Simulation summary

- Br6 Cu2 Hf1 [#148], neutral Cu vacancy (V_Cu), cell size N_atoms = 36: r2SCAN+D3(BJ) average nearest-neighbor outward relaxation at the defect site -0.071 Å, greatest distance moved by any host atom 0.331 Å
- Ba2AlSiP [P-1], neutral P-on-Al antisite, 30-atom cell: DFT-PBEsol average nearest-neighbor outward relaxation at the defect site -0.102 Å, greatest distance moved by any host atom 0.236 Å
- Ag1 Al1 Ba1 Ge2 [#119], neutral antisite Ge on the Al sublattice (Ge_Al), cell size N_atoms = 25: DFT-r2SCAN average nearest-neighbor outward relaxation at the defect site 0.120 Å, greatest distance moved by any host atom 0.160 Å
- Ge1 Ir4 Si3 Y2 [#115], neutral Ir vacancy (V_Ir) (site 2 of 3), cell size N_atoms = 30: DFT-r2SCAN average nearest-neighbor outward relaxation at the defect site -0.073 Å, greatest distance moved by any host atom 0.106 Å
- Ba1 H4 O4 P2 [#68], neutral H vacancy (V_H), cell size N_atoms = 44: r2SCAN+D3(BJ) average nearest-neighbor outward relaxation at the defect site -0.083 Å, greatest distance moved by any host atom 0.163 Å
- Ba2 La1 Se4 Y1 [#10], neutral antisite Y on the Ba sublattice (Y_Ba) (site 2 of 2), cell size N_atoms = 32: DFT-r2SCAN average nearest-neighbor outward relaxation at the defect site -0.194 Å, greatest distance moved by any host atom 0.215 Å
- Mg4 S5 Te3 Zn4 [#156], neutral Te vacancy (V_Te) (site 1 of 3), cell size N_atoms = 64: DFT-HSE06 average nearest-neighbor outward relaxation at the defect site -0.338 Å, greatest distance moved by any host atom 0.495 Å
- Pd3 Te2 [#155], neutral Pd vacancy (V_Pd), cell size N_atoms = 35: DFT-r2SCAN average nearest-neighbor outward relaxation at the defect site -0.025 Å, greatest distance moved by any host atom 0.059 Å
- Al1 N8 Sc4 Y3 [#3], neutral Y vacancy (V_Y) (site 2 of 3), cell size N_atoms = 32: DFT-r2SCAN average nearest-neighbor outward relaxation at the defect site 0.144 Å, greatest distance moved by any host atom 0.204 Å
- Ga1 In3 P4 [#24], neutral P vacancy (V_P) (next to 2 Ga and 2 In), cell size N_atoms = 32: DFT-PBEsol average nearest-neighbor outward relaxation at the defect site -0.122 Å, greatest distance moved by any host atom 0.730 Å
- Ca1 La2 O1 Sn1 [#123], neutral Ca vacancy (V_Ca), cell size N_atoms = 30: DFT-r2SCAN average nearest-neighbor outward relaxation at the defect site 0.190 Å, greatest distance moved by any host atom 0.352 Å
- Ti5Cu3Al2 [P3m1], neutral Cu vacancy (site 1 of 3), 40-atom cell: DFT-r2SCAN average nearest-neighbor outward relaxation at the defect site -0.030 Å, greatest distance moved by any host atom 0.144 Å
- Ac1 Bi1 Na2 Se4 [#10], neutral antisite Na on the Bi sublattice (Na_Bi), cell size N_atoms = 32: DFT-r2SCAN average nearest-neighbor outward relaxation at the defect site 0.128 Å, greatest distance moved by any host atom 0.211 Å
- La2 Sc1 Te6 Y3 [#2], neutral antisite Sc on the Y sublattice (Sc_Y) (site 2 of 2), cell size N_atoms = 36: DFT-r2SCAN average nearest-neighbor outward relaxation at the defect site -0.081 Å, greatest distance moved by any host atom 0.098 Å
- La2TiIr4Ge3 [P-4m2], neutral Ir vacancy (site 2 of 3), 30-atom cell: DFT-r2SCAN average nearest-neighbor outward relaxation at the defect site -0.104 Å, greatest distance moved by any host atom 0.119 Å
- K2 Nb1 O6 Ta1 [#44], neutral O vacancy (V_O) (site 2 of 3), cell size N_atoms = 30: DFT-r2SCAN average nearest-neighbor outward relaxation at the defect site 0.053 Å, greatest distance moved by any host atom 0.118 Å
- Ag1 Ba4 Zn3 [#25], neutral Ag vacancy (V_Ag), cell size N_atoms = 32: DFT-r2SCAN average nearest-neighbor outward relaxation at the defect site 0.074 Å, greatest distance moved by any host atom 0.126 Å
- As2 Cs1 Na1 Pt1 [#15], neutral Na vacancy (V_Na), cell size N_atoms = 30: DFT-r2SCAN average nearest-neighbor outward relaxation at the defect site 0.009 Å, greatest distance moved by any host atom 0.250 Å
- LiPd2 [Fd-3m], neutral Pd-on-Li antisite, 24-atom cell: DFT-r2SCAN average nearest-neighbor outward relaxation at the defect site -0.036 Å, greatest distance moved by any host atom 0.106 Å
- Cd4 Mg2 Se1 Te5 [#25], neutral Te vacancy (V_Te) (site 4 of 5), cell size N_atoms = 24: DFT-r2SCAN average nearest-neighbor outward relaxation at the defect site -0.220 Å, greatest distance moved by any host atom 1.282 Å
- Co2 Sn4 Zn1 [#166], neutral antisite Zn on the Sn sublattice (Zn_Sn) (9-fold site), cell size N_atoms = 28: DFT-r2SCAN average nearest-neighbor outward relaxation at the defect site -0.048 Å, greatest distance moved by any host atom 0.102 Å
- Ta4Cr2C3 [P3m1], neutral Cr vacancy (site 1 of 2), 36-atom cell: DFT-r2SCAN average nearest-neighbor outward relaxation at the defect site 0.055 Å, greatest distance moved by any host atom 0.105 Å
- Co1 Na1 Ni2 O6 [#12], neutral O vacancy (V_O) (site 2 of 2), cell size N_atoms = 30: DFT-HSE06 average nearest-neighbor outward relaxation at the defect site -0.001 Å, greatest distance moved by any host atom 0.271 Å
- cubic Laves phase YbFe2 [Fd-3m], neutral Yb vacancy, 24-atom cell: DFT-r2SCAN (remark: doubtful) average nearest-neighbor outward relaxation at the defect site -0.004 Å